intermetallic YZrCu6 (Pmm2) by r2SCAN => principal component of the electric field gradient at the yttrium site -3.27 ×10²¹ V/m², EFG asymmetry parameter η at the Y site 0.55, principal component of the electric field gradient at the zirconium site 2.53 ×10²¹ V/m², EFG asymmetry parameter η at the Zr site 0.08, absolute value of the nuclear quadrupole coupling constant of zirconium 10.8 MHz, position of the highest-frequency peak in the zirconium NQR spectrum 3.22 MHz
scandium silver carbide Sc2Ag2C (R-3m) by r2SCAN => number of electrons in occupied 3d states per Sc atom 1.8, number of electrons in occupied 4d states per Ag atom 9.8, centre of gravity of the occupied Ag 4d states with respect to the Fermi energy -4.73 eV, number of electrons in occupied 2p states per C atom 3.5, centre of gravity of the occupied C 2p states with respect to the Fermi energy -2.48 eV
intermetallic Zr2Rh3Sn2 (R3m) by r2SCAN => ΔH_f -0.87 eV atom⁻¹
lanthanum copper sulfide La5CuS8 (I-4) by r2SCAN => m*_DOS (electrons) 0.96 m_0, effective density of states for electrons at T = 300 K 2.3e+19 per cm³, energy offset of the second conduction band from the first 0.32 eV, m_h* 2.0 m_0, m_dh* 4.8 m_0, valence band effective density of states N_v at 300 K 2.6e+20 per cm³
Hf2CrZn (P4/mmm) by r2SCAN => average interband dielectric loss factor ε″ over the 800–2500 nm band 20
Sc3HfC2Se2 (P3m1) by r2SCAN => R(450 nm) 37 %, R(550 nm) 42 %, R(633 nm) 39 %, R(650 nm) 38 %
cesium sodium zirconium sulfide CsNaZrS3 (Cmcm) by r2SCAN+rVV10 => ΔH_f -1.72 eV atom⁻¹
intermetallic LaNiSn (Pnma) by r2SCAN => L* value 74, CIE a* 0.00, colour coordinate b* -2, CIE 1976 a,b chroma 2
CaSeO3 (P21/m) by HSE06 => computed energy band gap 4.81 eV
intermetallic Ca2YAu (P4mm) by r2SCAN => average Ca Bader charge 1.02 e, average Y Bader charge 0.21 e, average Au Bader charge -2.25 e
strontium scandium nickel arsenide Sr2ScNi3As4 (P-4m2) by r2SCAN => absolute value of the nuclear quadrupole coupling constant of scandium 5.93 MHz, position of the highest-frequency peak in the scandium NQR spectrum 1.27 MHz
BaGa2B2O7 (Cmcm) by GW (G0W0@r2SCAN) => computed minimum direct band gap 7.15 eV, renormalisation factor Z at the valence-band maximum 0.79, quasiparticle residue at the bottom of the conduction band 0.85, computed band gap with SOC 7.11 eV, computed direct gap E_g,dir with spin-orbit coupling included 7.15 eV
intermetallic LaPt2Zn (R-3m) by r2SCAN => closest Pt–Zn contact distance 2.60 Å, closest La–Pt contact distance 3.13 Å
1T-CrTe2 by r2SCAN+rVV10 => imaginary part of the interband dielectric function at 3 eV 9.2, imaginary part of the interband dielectric function at 5 eV 6.9
C30H28CuN8O6S2 (P-1) by r2SCAN+rVV10 => Pugh's ratio B/G 2.96, longitudinal sound velocity v_L 3.35 km/s, shear wave velocity 1.62 km/s, v_m 1.82 km/s, Θ_D 251 K, lower limit of lattice thermal conductivity 0.79 W m⁻¹ K⁻¹
CdMnH2F8 (C2/m) by r2SCAN+U+rVV10 => m_h* (∥ a) 3.1 m_0, m_h* (∥ b) 3.3 m_0
intermetallic Ti4Fe3Pt (P4/mmm) by r2SCAN => real part of the relative permittivity at 633 nm 0.12, ε″(633 nm) 20
CuSbAsTe (R-3m) by r2SCAN+rVV10 => number of electrons in occupied 4s states per As atom 1.8, centre of gravity of the occupied As 4s states with respect to the Fermi energy -10.68 eV, number of electrons in occupied 4p states per As atom 3.4, centre of gravity of the occupied As 4p states with respect to the Fermi energy -3.12 eV, number of electrons in occupied 5s states per Te atom 1.9, centre of gravity of the occupied Te 5s states with respect to the Fermi energy -11.53 eV
strontium silver gallium germanide SrAg2GaGe (Imm2) by r2SCAN => strontium 4d density of states at the Fermi energy per eV per strontium atom 0.53, silver 4d density of states at the Fermi energy per eV per silver atom 0.047, gallium 4s density of states at the Fermi energy per eV per gallium atom 0.064, gallium 4p density of states at the Fermi energy per eV per gallium atom 0.29, germanium 4s density of states at the Fermi energy per eV per germanium atom 0.036, germanium 4p density of states at the Fermi energy per eV per germanium atom 0.39
CaPt3Al5 (Cmcm) by r2SCAN => computed band gap with SOC 0.00 eV
nickel platinum oxide Ni3PtO6 (R3) by r2SCAN+U => elastic constant C15 6.7 GPa
HfZrMn4 (P63mc) by r2SCAN => principal component of the electric field gradient at the hafnium site -3.73 ×10²¹ V/m², EFG asymmetry parameter η at the Hf site 0.01, absolute value of the nuclear quadrupole coupling constant of hafnium 304 MHz, position of the highest-frequency peak in the hafnium NQR spectrum 65.1 MHz, principal component of the electric field gradient at the zirconium site -1.87 ×10²¹ V/m², EFG asymmetry parameter η at the Zr site 0.20
C2H9CoNO7P2 (P-1) by r2SCAN+U+rVV10 => closest H–O contact distance 0.98 Å, closest N–H contact distance 1.03 Å, closest H–C contact distance 1.09 Å, closest C–O contact distance 1.46 Å, closest P–O contact distance 1.51 Å, closest Co–O contact distance 2.03 Å
C8H10CdCl2N4 (Pc) by r2SCAN+rVV10 => Pugh's ratio B/G 2.60, longitudinal sound velocity v_L 3.28 km/s, shear wave velocity 1.65 km/s, v_m 1.85 km/s, Θ_D 246 K, lower limit of lattice thermal conductivity 0.73 W m⁻¹ K⁻¹